Relaxed structures from a DFT study of a neutral Bi atom on Si's site in clean Si(001)-2×1, with its top layer of P

They can include metastable forms and reference structures, such as a clean host or a free molecule. Learned potentials proposed many of the starting structures, and made any amorphous part.

A slab (BiH32P16Si207, net moment 1 μB), relaxed in r2SCAN+rVV10 with the first 64 atoms held:
256
Lattice="15.3748 0 0 0 15.3748 0 0 0 32.5" pbc="T T F"
H 1.133 1.922 6
H 2.711 1.922 6
H 4.977 1.922 6
H 6.554 1.922 6
H 8.82 1.922 6
H 10.398 1.922 6
H 12.664 1.922 6
H 14.242 1.922 6
H 1.133 5.766 6
H 2.711 5.766 6
H 4.977 5.766 6
H 6.554 5.766 6
H 8.82 5.766 6
H 10.398 5.766 6
H 12.664 5.766 6
H 14.242 5.766 6
H 1.133 9.609 6
H 2.711 9.609 6
H 4.977 9.609 6
H 6.554 9.609 6
H 8.82 9.609 6
H 10.398 9.609 6
H 12.664 9.609 6
H 14.242 9.609 6
H 1.133 13.453 6
H 2.711 13.453 6
H 4.977 13.453 6
H 6.554 13.453 6
H 8.82 13.453 6
H 10.398 13.453 6
H 12.664 13.453 6
H 14.242 13.453 6
Si 0 1.922 6.968
Si 3.844 1.922 6.968
Si 7.687 1.922 6.968
Si 11.531 1.922 6.968
Si 0 5.766 6.968
Si 3.844 5.766 6.968
Si 7.687 5.766 6.968
Si 11.531 5.766 6.968
Si 0 9.609 6.968
Si 3.844 9.609 6.968
Si 7.687 9.609 6.968
Si 11.531 9.609 6.968
Si 0 13.453 6.968
Si 3.844 13.453 6.968
Si 7.687 13.453 6.968
Si 11.531 13.453 6.968
Si 0 0 8.327
Si 3.844 0 8.327
Si 7.687 0 8.327
Si 11.531 0 8.327
Si 0 3.844 8.327
Si 3.844 3.844 8.327
Si 7.687 3.844 8.327
Si 11.531 3.844 8.327
Si 0 7.687 8.327
Si 3.844 7.687 8.327
Si 7.687 7.687 8.327
Si 11.531 7.687 8.327
Si 0 11.531 8.327
Si 3.844 11.531 8.327
Si 7.687 11.531 8.327
Si 11.531 11.531 8.327
Si 1.922 0 9.679
Si 5.766 0 9.688
Si 9.609 0 9.679
Si 13.453 0 9.682
Si 1.922 3.843 9.68
Si 5.766 3.843 9.69
Si 9.609 3.843 9.68
Si 13.453 3.843 9.689
Si 1.922 7.687 9.68
Si 5.766 7.687 9.69
Si 9.609 7.687 9.68
Si 13.453 7.687 9.689
Si 1.922 11.532 9.68
Si 5.766 11.532 9.69
Si 9.609 11.532 9.68
Si 13.453 11.532 9.689
Si 1.922 1.921 11.035
Si 9.609 1.92 11.035
Si 13.453 1.917 11.045
Si 1.921 5.765 11.035
Si 9.61 5.765 11.035
Si 1.921 9.61 11.035
Si 9.61 9.61 11.035
Si 1.922 13.454 11.035
Si 9.609 13.454 11.035
Si 13.453 13.458 11.045
Si 5.766 1.92 11.052
Si 5.766 5.765 11.053
Si 13.453 5.765 11.051
Si 5.765 9.61 11.053
Si 13.453 9.609 11.051
Si 5.765 13.455 11.052
Si 0.006 1.916 12.397
Si 3.834 1.919 12.403
Si 7.698 1.92 12.403
Si 11.525 1.916 12.397
Si 0.01 5.764 12.402
Si 3.833 5.764 12.403
Si 7.698 5.764 12.403
Si 11.521 5.765 12.402
Si 0.01 9.61 12.402
Si 3.833 9.611 12.403
Si 7.698 9.611 12.403
Si 11.522 9.61 12.402
Si 0.007 13.459 12.397
Si 3.833 13.455 12.403
Si 7.697 13.455 12.403
Si 11.525 13.459 12.397
Si 0.017 0 13.766
Si 3.828 0 13.767
Si 7.703 0 13.767
Si 11.514 0 13.766
Si 0.009 3.835 13.752
Si 3.826 3.841 13.761
Si 7.705 3.841 13.761
Si 11.523 3.836 13.752
Si 0.016 7.687 13.761
Si 3.825 7.687 13.76
Si 7.706 7.687 13.76
Si 11.515 7.688 13.761
Si 0.008 11.539 13.752
Si 3.826 11.534 13.761
Si 7.705 11.534 13.761
Si 11.522 11.539 13.752
Si 5.766 0 15.094
Si 13.453 0 15.09
Si 1.911 3.829 15.141
Si 5.766 3.839 15.087
Si 9.621 3.829 15.141
Si 13.453 3.842 15.087
Si 5.766 7.687 15.081
Si 13.453 7.687 15.089
Si 1.91 11.546 15.141
Si 5.765 11.536 15.086
Si 9.62 11.546 15.141
Si 13.453 11.533 15.087
Si 1.924 0 15.163
Si 9.608 0 15.163
Si 1.922 7.687 15.156
Si 9.609 7.687 15.156
Si 5.766 1.923 16.441
Si 13.453 1.923 16.436
Si 5.765 5.764 16.425
Si 13.453 5.764 16.434
Si 5.766 9.611 16.424
Si 13.453 9.61 16.434
Si 5.765 13.451 16.44
Si 13.453 13.452 16.436
Si 1.924 1.922 16.537
Si 9.608 1.921 16.537
Si 1.904 5.748 16.509
Si 9.627 5.748 16.509
Si 1.904 9.627 16.509
Si 9.627 9.626 16.509
Si 1.923 13.454 16.537
Si 9.607 13.453 16.537
Si 11.583 1.923 17.845
Si 15.323 1.923 17.845
Si 3.875 5.727 17.803
Si 7.656 5.725 17.802
Si 11.585 5.764 17.846
Si 15.321 5.766 17.846
Si 3.875 9.649 17.801
Si 7.656 9.648 17.803
Si 11.584 9.609 17.846
Si 15.321 9.61 17.846
Si 11.583 13.452 17.845
Si 15.323 13.452 17.845
Si 3.9 1.923 17.854
Si 7.632 1.922 17.853
Si 3.899 13.453 17.853
Si 7.631 13.452 17.853
Si 3.717 7.689 19.038
Si 7.813 7.686 19.039
Si 3.924 0 19.215
Si 7.607 0 19.215
Si 11.606 0 19.203
Si 15.3 0 19.203
Si 3.926 3.844 19.221
Si 7.604 3.843 19.219
Si 11.608 3.844 19.207
Si 15.298 3.845 19.206
Si 11.627 7.687 19.21
Si 15.279 7.688 19.21
Si 3.928 11.531 19.219
Si 7.605 11.53 19.221
Si 11.609 11.53 19.206
Si 15.298 11.53 19.207
Si 1.921 0 20.408
Si 9.61 -0.001 20.408
Si 1.921 3.844 20.411
Si 9.609 3.843 20.41
Si 1.878 7.689 20.43
Si 9.653 7.686 20.429
Si 1.923 11.532 20.41
Si 9.61 11.53 20.411
Si 5.765 0 20.738
Si 13.453 0 20.709
Si 13.453 3.842 20.718
Si 13.453 7.687 20.717
Si 13.454 11.532 20.718
Si 5.766 3.811 20.753
Bi 5.765 7.686 20.783
Si 5.766 11.563 20.753
Si 1.92 1.922 21.695
Si 9.614 1.921 21.695
Si 1.939 5.758 21.709
Si 9.592 5.756 21.71
Si 1.94 9.618 21.71
Si 9.593 9.616 21.709
Si 1.918 13.454 21.695
Si 9.611 13.453 21.695
Si 13.454 1.916 22.131
Si 13.453 5.767 22.132
Si 13.453 9.608 22.132
Si 13.452 13.458 22.131
Si 5.767 1.905 22.169
Si 5.765 13.469 22.168
Si 5.766 5.524 22.397
Si 5.766 9.848 22.395
Si 0.209 1.917 23.252
Si 3.611 1.92 23.274
Si 7.923 1.919 23.274
Si 11.324 1.916 23.252
Si 3.587 5.73 23.343
Si 7.945 5.728 23.343
Si 0.212 5.763 23.255
Si 11.319 5.76 23.255
Si 0.213 9.614 23.255
Si 3.588 9.647 23.343
Si 7.945 9.644 23.342
Si 11.319 9.613 23.255
Si 0.207 13.459 23.252
Si 3.609 13.456 23.274
Si 7.92 13.454 23.274
Si 11.322 13.457 23.252
P 0.755 0.001 24.529
P 3.054 0 24.54
P 8.478 -0.001 24.54
P 10.777 -0.001 24.529
P 0.718 3.833 24.54
P 10.815 3.83 24.54
P 0.745 7.689 24.536
P 10.788 7.685 24.536
P 0.717 11.544 24.541
P 10.812 11.542 24.539
P 3.01 3.813 24.581
P 8.523 3.811 24.582
P 3.042 7.688 24.587
P 8.49 7.685 24.587
P 3.009 11.564 24.581
P 8.52 11.56 24.581

A slab (BiH32P16Si207, net moment 0.9 μB), relaxed in r2SCAN+rVV10 with the first 64 atoms held:
256
Lattice="15.3748 0 0 0 15.3748 0 0 0 32.5" pbc="T T F"
H 1.133 1.922 6
H 2.711 1.922 6
H 4.977 1.922 6
H 6.554 1.922 6
H 8.82 1.922 6
H 10.398 1.922 6
H 12.664 1.922 6
H 14.242 1.922 6
H 1.133 5.766 6
H 2.711 5.766 6
H 4.977 5.766 6
H 6.554 5.766 6
H 8.82 5.766 6
H 10.398 5.766 6
H 12.664 5.766 6
H 14.242 5.766 6
H 1.133 9.609 6
H 2.711 9.609 6
H 4.977 9.609 6
H 6.554 9.609 6
H 8.82 9.609 6
H 10.398 9.609 6
H 12.664 9.609 6
H 14.242 9.609 6
H 1.133 13.453 6
H 2.711 13.453 6
H 4.977 13.453 6
H 6.554 13.453 6
H 8.82 13.453 6
H 10.398 13.453 6
H 12.664 13.453 6
H 14.242 13.453 6
Si 0 1.922 6.968
Si 3.844 1.922 6.968
Si 7.687 1.922 6.968
Si 11.531 1.922 6.968
Si 0 5.766 6.968
Si 3.844 5.766 6.968
Si 7.687 5.766 6.968
Si 11.531 5.766 6.968
Si 0 9.609 6.968
Si 3.844 9.609 6.968
Si 7.687 9.609 6.968
Si 11.531 9.609 6.968
Si 0 13.453 6.968
Si 3.844 13.453 6.968
Si 7.687 13.453 6.968
Si 11.531 13.453 6.968
Si 0 0 8.327
Si 3.844 0 8.327
Si 7.687 0 8.327
Si 11.531 0 8.327
Si 0 3.844 8.327
Si 3.844 3.844 8.327
Si 7.687 3.844 8.327
Si 11.531 3.844 8.327
Si 0 7.687 8.327
Si 3.844 7.687 8.327
Si 7.687 7.687 8.327
Si 11.531 7.687 8.327
Si 0 11.531 8.327
Si 3.844 11.531 8.327
Si 7.687 11.531 8.327
Si 11.531 11.531 8.327
Si 1.922 0 9.673
Si 5.766 0 9.69
Si 9.609 0 9.678
Si 13.452 0 9.69
Si 1.922 3.843 9.678
Si 5.766 3.843 9.69
Si 9.609 3.844 9.68
Si 13.453 3.843 9.69
Si 1.922 7.687 9.678
Si 5.766 7.687 9.69
Si 9.609 7.687 9.679
Si 13.453 7.687 9.69
Si 1.922 11.531 9.678
Si 5.766 11.532 9.69
Si 9.609 11.531 9.68
Si 13.453 11.531 9.69
Si 1.922 1.918 11.026
Si 9.609 1.921 11.033
Si 1.922 5.766 11.031
Si 9.609 5.765 11.034
Si 1.922 9.609 11.031
Si 9.609 9.609 11.034
Si 1.922 13.457 11.026
Si 9.609 13.454 11.033
Si 5.767 1.921 11.054
Si 13.452 1.921 11.054
Si 5.765 5.766 11.054
Si 13.453 5.766 11.054
Si 5.765 9.609 11.054
Si 13.453 9.609 11.054
Si 5.766 13.454 11.054
Si 13.452 13.453 11.054
Si 0.015 1.917 12.396
Si 3.829 1.917 12.397
Si 7.701 1.921 12.404
Si 11.518 1.921 12.404
Si 0.013 5.765 12.401
Si 3.83 5.765 12.401
Si 7.699 5.765 12.403
Si 11.519 5.765 12.403
Si 0.014 9.61 12.401
Si 3.83 9.609 12.401
Si 7.7 9.61 12.403
Si 11.519 9.609 12.403
Si 0.015 13.458 12.397
Si 3.828 13.458 12.396
Si 7.701 13.454 12.404
Si 11.517 13.454 12.404
Si 0.019 0 13.763
Si 3.825 0 13.762
Si 7.706 0 13.765
Si 11.512 0 13.765
Si 0.028 3.837 13.751
Si 3.816 3.837 13.751
Si 7.707 3.844 13.762
Si 11.511 3.843 13.762
Si 0.021 7.688 13.76
Si 3.822 7.687 13.76
Si 7.703 7.688 13.762
Si 11.515 7.687 13.762
Si 0.027 11.538 13.751
Si 3.816 11.537 13.751
Si 7.707 11.532 13.762
Si 11.511 11.531 13.762
Si 5.765 0 15.085
Si 13.453 0 15.085
Si 5.755 3.829 15.065
Si 13.463 3.829 15.065
Si 5.762 7.688 15.08
Si 13.456 7.687 15.08
Si 5.755 11.546 15.065
Si 13.463 11.546 15.065
Si 1.922 0 15.161
Si 9.609 0 15.164
Si 1.922 3.841 15.159
Si 9.609 3.845 15.165
Si 1.922 7.687 15.163
Si 9.609 7.687 15.157
Si 1.922 11.534 15.159
Si 9.609 11.53 15.165
Si 5.762 1.921 16.427
Si 13.456 1.921 16.427
Si 5.743 5.749 16.4
Si 13.476 5.749 16.4
Si 5.742 9.626 16.4
Si 13.476 9.626 16.4
Si 5.763 13.454 16.427
Si 13.456 13.454 16.427
Si 1.921 1.922 16.536
Si 9.609 1.924 16.54
Si 1.922 5.763 16.536
Si 9.61 5.772 16.54
Si 1.921 9.612 16.536
Si 9.609 9.603 16.54
Si 1.923 13.453 16.536
Si 9.61 13.451 16.54
Si 3.899 1.921 17.841
Si 7.627 1.921 17.84
Si 11.59 1.922 17.84
Si 15.319 1.92 17.841
Si 7.601 5.733 17.807
Si 11.618 5.733 17.806
Si 3.9 5.761 17.84
Si 15.319 5.76 17.84
Si 3.899 9.615 17.84
Si 7.601 9.641 17.806
Si 11.618 9.642 17.807
Si 15.319 9.614 17.84
Si 3.9 13.454 17.841
Si 7.628 13.453 17.84
Si 11.591 13.454 17.839
Si 15.319 13.454 17.841
Si 7.347 7.687 19.071
Si 11.871 7.687 19.071
Si 3.925 0 19.202
Si 7.6 0 19.203
Si 11.618 0 19.203
Si 15.293 0 19.202
Si 3.923 3.842 19.202
Si 7.59 3.84 19.209
Si 11.627 3.841 19.209
Si 15.296 3.841 19.203
Si 3.908 7.688 19.196
Si 15.31 7.687 19.197
Si 3.923 11.534 19.203
Si 7.591 11.534 19.209
Si 11.628 11.535 19.209
Si 15.296 11.533 19.202
Si 1.922 0 20.392
Si 9.609 0 20.385
Si 1.922 3.841 20.393
Si 9.609 3.784 20.373
Si 1.922 7.688 20.393
Bi 9.609 7.687 20.361
Si 1.922 11.534 20.393
Si 9.61 11.591 20.373
Si 5.763 0 20.72
Si 13.455 0 20.72
Si 5.756 3.836 20.725
Si 13.462 3.836 20.725
Si 5.757 11.538 20.725
Si 13.463 11.539 20.725
Si 5.701 7.688 20.752
Si 13.517 7.688 20.752
Si 1.922 1.92 21.676
Si 9.609 1.895 21.688
Si 1.922 5.765 21.671
Si 1.922 9.611 21.671
Si 1.922 13.455 21.676
Si 9.609 13.48 21.688
Si 9.609 5.565 21.816
Si 9.609 9.81 21.815
Si 5.763 1.917 22.146
Si 13.455 1.917 22.146
Si 5.763 13.458 22.145
Si 13.455 13.458 22.146
Si 5.752 5.751 22.151
Si 13.466 5.751 22.151
Si 5.752 9.624 22.152
Si 13.466 9.624 22.151
Si 0.227 1.919 23.247
Si 3.616 1.919 23.247
Si 0.227 13.457 23.247
Si 3.617 13.455 23.247
Si 7.908 1.914 23.256
Si 11.31 1.914 23.256
Si 7.877 5.743 23.307
Si 11.341 5.742 23.306
Si 0.236 5.761 23.251
Si 3.608 5.76 23.25
Si 0.236 9.614 23.25
Si 3.607 9.615 23.251
Si 7.877 9.633 23.306
Si 11.341 9.633 23.307
Si 7.908 13.462 23.257
Si 11.311 13.461 23.256
P 0.773 0.001 24.519
P 3.069 0 24.518
P 8.458 0 24.526
P 10.758 0 24.525
P 0.775 3.842 24.519
P 3.069 3.839 24.519
P 0.774 7.688 24.518
P 3.068 7.687 24.517
P 8.461 7.689 24.524
P 10.755 7.688 24.523
P 0.774 11.536 24.519
P 3.069 11.533 24.519
P 8.455 3.809 24.559
P 10.763 3.807 24.56
P 8.455 11.567 24.559
P 10.764 11.565 24.56

A slab (BiH32P16Si207, net moment 1 μB), relaxed in r2SCAN+rVV10 with the first 64 atoms held:
256
Lattice="15.3748 0 0 0 15.3748 0 0 0 32.5" pbc="T T F"
H 1.133 1.922 6
H 2.711 1.922 6
H 4.977 1.922 6
H 6.554 1.922 6
H 8.82 1.922 6
H 10.398 1.922 6
H 12.664 1.922 6
H 14.242 1.922 6
H 1.133 5.766 6
H 2.711 5.766 6
H 4.977 5.766 6
H 6.554 5.766 6
H 8.82 5.766 6
H 10.398 5.766 6
H 12.664 5.766 6
H 14.242 5.766 6
H 1.133 9.609 6
H 2.711 9.609 6
H 4.977 9.609 6
H 6.554 9.609 6
H 8.82 9.609 6
H 10.398 9.609 6
H 12.664 9.609 6
H 14.242 9.609 6
H 1.133 13.453 6
H 2.711 13.453 6
H 4.977 13.453 6
H 6.554 13.453 6
H 8.82 13.453 6
H 10.398 13.453 6
H 12.664 13.453 6
H 14.242 13.453 6
Si 0 1.922 6.968
Si 3.844 1.922 6.968
Si 7.687 1.922 6.968
Si 11.531 1.922 6.968
Si 0 5.766 6.968
Si 3.844 5.766 6.968
Si 7.687 5.766 6.968
Si 11.531 5.766 6.968
Si 0 9.609 6.968
Si 3.844 9.609 6.968
Si 7.687 9.609 6.968
Si 11.531 9.609 6.968
Si 0 13.453 6.968
Si 3.844 13.453 6.968
Si 7.687 13.453 6.968
Si 11.531 13.453 6.968
Si 0 0 8.327
Si 3.844 0 8.327
Si 7.687 0 8.327
Si 11.531 0 8.327
Si 0 3.844 8.327
Si 3.844 3.844 8.327
Si 7.687 3.844 8.327
Si 11.531 3.844 8.327
Si 0 7.687 8.327
Si 3.844 7.687 8.327
Si 7.687 7.687 8.327
Si 11.531 7.687 8.327
Si 0 11.531 8.327
Si 3.844 11.531 8.327
Si 7.687 11.531 8.327
Si 11.531 11.531 8.327
Si 5.766 -0.001 9.691
Si 1.921 3.843 9.68
Si 5.766 3.843 9.691
Si 9.609 3.843 9.68
Si 13.454 3.843 9.69
Si 1.921 7.688 9.68
Si 5.766 7.689 9.691
Si 9.609 7.688 9.68
Si 13.454 7.688 9.69
Si 1.92 11.536 9.677
Si 5.766 11.533 9.691
Si 9.609 11.533 9.68
Si 13.455 11.536 9.687
Si 1.92 15.37 9.676
Si 9.609 15.373 9.68
Si 13.455 15.37 9.687
Si 1.915 1.915 11.026
Si 9.61 1.92 11.034
Si 13.461 1.915 11.045
Si 1.92 5.766 11.034
Si 9.611 5.766 11.034
Si 1.914 9.616 11.026
Si 9.609 9.612 11.034
Si 13.461 9.616 11.045
Si 1.921 13.453 11.037
Si 9.608 13.453 11.038
Si 5.765 1.92 11.053
Si 5.763 5.766 11.053
Si 13.455 5.766 11.053
Si 5.764 9.611 11.053
Si 5.765 13.453 11.057
Si 13.453 13.453 11.056
Si 0.012 1.92 12.405
Si 3.822 1.907 12.388
Si 7.699 1.919 12.404
Si 11.532 1.906 12.388
Si 0.011 5.766 12.408
Si 3.83 5.766 12.403
Si 7.698 5.766 12.401
Si 11.522 5.766 12.402
Si 0.012 9.613 12.405
Si 3.821 9.624 12.389
Si 7.698 9.613 12.404
Si 11.53 9.624 12.387
Si 0.011 13.454 12.407
Si 3.832 13.453 12.407
Si 7.697 13.453 12.408
Si 11.519 13.453 12.407
Si 3.805 3.827 13.741
Si 11.535 3.827 13.739
Si 3.805 7.704 13.742
Si 11.535 7.704 13.74
Si 0.017 0.001 13.768
Si 3.823 -0.001 13.767
Si 7.703 0.002 13.77
Si 0.02 3.841 13.766
Si 7.706 3.844 13.761
Si 0.019 7.691 13.767
Si 7.704 7.688 13.762
Si 0.017 11.532 13.768
Si 3.822 11.533 13.768
Si 7.703 11.53 13.77
Si 11.514 11.532 13.766
Si 11.516 15.373 13.767
Si 5.763 -0.001 15.094
Si 13.453 -0.001 15.093
Si 5.743 3.806 15.052
Si 9.635 3.806 15.122
Si 13.456 3.839 15.09
Si 5.742 7.726 15.052
Si 9.634 7.725 15.123
Si 13.455 7.692 15.091
Si 5.762 11.533 15.093
Si 13.453 11.533 15.092
Si 1.921 0 15.167
Si 9.609 -0.001 15.164
Si 1.921 3.842 15.167
Si 1.921 7.691 15.168
Si 1.92 11.533 15.167
Si 9.609 11.533 15.164
Si 5.534 5.766 16.282
Si 5.756 1.917 16.444
Si 13.455 1.92 16.438
Si 9.84 5.765 16.379
Si 13.479 5.765 16.431
Si 5.757 9.614 16.444
Si 13.454 9.612 16.438
Si 5.763 13.453 16.441
Si 13.453 13.454 16.439
Si 1.917 1.922 16.544
Si 9.611 1.918 16.544
Si 1.901 5.766 16.544
Si 1.917 9.612 16.544
Si 9.611 9.615 16.545
Si 1.921 13.453 16.544
Si 9.61 13.453 16.543
Si 7.629 1.87 17.845
Si 7.629 9.662 17.846
Si 11.586 13.454 17.849
Si 3.89 1.919 17.857
Si 11.588 1.918 17.851
Si 15.317 1.921 17.854
Si 3.848 5.768 17.872
Bi 7.63 5.766 17.854
Si 11.646 5.766 17.863
Si 15.319 5.766 17.859
Si 3.891 9.615 17.857
Si 11.588 9.616 17.851
Si 15.318 9.611 17.853
Si 3.897 13.454 17.853
Si 7.632 13.453 17.851
Si 15.318 13.453 17.853
Si 15.292 0 19.215
Si 3.919 3.838 19.222
Si 11.616 3.838 19.214
Si 15.293 3.841 19.217
Si 3.919 7.696 19.222
Si 11.616 7.696 19.212
Si 15.292 7.691 19.216
Si 3.918 11.537 19.22
Si 11.609 11.536 19.215
Si 15.292 11.531 19.215
Si 7.604 11.554 19.226
Si 3.919 15.373 19.218
Si 7.604 15.353 19.225
Si 11.61 15.372 19.214
Si 7.603 3.62 19.386
Si 7.602 7.912 19.386
Si 1.917 0 20.413
Si 1.917 3.842 20.418
Si 1.916 7.691 20.418
Si 1.917 11.534 20.414
Si 9.611 11.534 20.415
Si 9.611 15.373 20.414
Si 9.645 3.823 20.456
Si 9.644 7.708 20.456
Si 5.757 -0.001 20.739
Si 13.45 0 20.731
Si 13.452 3.841 20.734
Si 13.452 7.691 20.733
Si 5.757 11.535 20.74
Si 13.449 11.533 20.73
Si 5.722 3.82 20.788
Si 5.721 7.716 20.789
Si 1.923 1.918 21.703
Si 9.63 1.9 21.729
Si 1.917 5.767 21.7
Si 9.6 5.766 21.709
Si 1.921 9.614 21.703
Si 9.631 9.631 21.729
Si 1.913 13.455 21.701
Si 9.609 13.454 21.705
Si 13.447 5.766 22.149
Si 5.744 1.9 22.193
Si 13.451 1.918 22.155
Si 5.757 5.767 22.175
Si 5.744 9.635 22.194
Si 13.451 9.614 22.155
Si 5.754 13.455 22.162
Si 13.444 13.454 22.151
Si 0.216 1.92 23.263
Si 3.601 1.907 23.295
Si 7.909 1.917 23.274
Si 11.323 1.907 23.296
Si 0.212 5.768 23.264
Si 3.61 5.766 23.277
Si 7.905 5.767 23.281
Si 11.308 5.765 23.27
Si 0.216 9.613 23.264
Si 3.6 9.626 23.294
Si 7.909 9.616 23.274
Si 11.324 9.626 23.296
Si 0.207 13.456 23.265
Si 3.608 13.454 23.275
Si 7.904 13.454 23.27
Si 11.309 13.453 23.275
P 0.759 3.844 24.536
P 8.461 3.843 24.547
P 10.759 3.842 24.546
P 0.757 7.691 24.537
P 8.462 7.691 24.546
P 10.76 7.689 24.546
P 0.749 11.537 24.541
P 8.46 11.538 24.548
P 0.747 15.373 24.541
P 8.457 15.371 24.548
P 3.053 3.841 24.55
P 3.053 7.693 24.551
P 3.043 11.54 24.557
P 10.76 11.543 24.563
P 3.044 15.367 24.559
P 10.758 15.363 24.564
